At the r2SCAN level, a neutral interstitial O atom (Oᵢ) in Mg-Y-Sn compound MgY₂Sn₉ (space group P4/mmm, #123) (24-atom cell, from the pure elements) shows a formation energy of -2.6 eV. At the LDA level, a neutral S antisite on the Zn site (S_Zn) (site 2 of 6) in ordered ZnS₀.₅Te₀.₅ (space group Cm, #8) (36-atom cell, from the pure elements) (remark: doubtful: it includes the strain energy of another functional's geometry) shows a formation energy of 2.2 eV. At the HSE06 level, a neutral interstitial Ar atom (Arᵢ) in Au-Ag compound AuAg (space group P-3m1, #164) (36-atom cell, Au-rich) (remark: doubtful: it includes the strain energy of another functional's geometry) shows a formation energy of 7.4 eV. At the PBEsol level, a neutral Cr antisite on the Zr site (Cr_Zr) (site 1 of 4) in zirconium chromium nitride (Zr₇CrN₈) (space group R-3m, #166) (48-atom cell, from the pure elements) shows a formation energy of 3.5 eV. According to HSE06, a neutral Al vacancy (site 1 of 2) in V12MnAl3 (space group Pmmm) (32-atom cell, from the pure elements) (remark: doubtful: it includes the strain energy of another functional's geometry) has a formation energy of 4.1 eV. At the HSE06 level, a neutral Ag vacancy in CaAg2SnS4 (space group I-42m) (32-atom cell, from the pure elements) (remark: doubtful: it includes the strain energy of another functional's geometry) shows a formation energy of 2.0 eV. According to r2SCAN+SOC, a neutral vacant Sc site (Vac_Sc) (next to 1 As, 2 Se and 3 Te) in Sc₆As₂Te₃Se (space group C2/m, #12) (36-atom cell, from the pure elements) (remark: doubtful: it includes the strain energy of another functional's geometry) has a formation energy of 1.0 eV. At the r2SCAN+rVV10 level, a neutral Fe antisite on the Si site (Fe_Si) in zirconium iron silicide (ZrFe₁₀Si₂) (space group C2/m, #12) (26-atom cell, from the pure elements) (remark: doubtful: it includes the strain energy of another functional's geometry) shows a formation energy of 1.5 eV. According to HSE06, a neutral Cd interstitial in Cd2STe (space group I-42d) (40-atom cell, from the pure elements) has a formation energy of 2.4 eV. According to PBEsol, a neutral vacant Ra site (Vac_Ra) in radium manganese fluoride (Ra₂MnF₆) (space group P-3m1, #164) (27-atom cell, from the pure elements) (remark: doubtful: the cell's symmetry or starting geometry may have kept it from a lower structure) has a formation energy of 5.4 eV. According to MACE-MPA-0 (machine-learned potential), a neutral interstitial O atom (Oᵢ) in Ti-Ru-Pd compound Ti₃RuPd₄ (space group P4/mmm, #123) (32-atom cell, from the pure elements) (remark: doubtful) has a formation energy of -1.8 eV. At the HSE06 level, a neutral vacant Zr site (Vac_Zr) (13-fold site) in zirconium iridium antimonide (Zr₆IrSb₂) (space group P31m, #157) (27-atom cell, from the pure elements) (remark: doubtful: it includes the strain energy of another functional's geometry) shows a formation energy of 3.1 eV.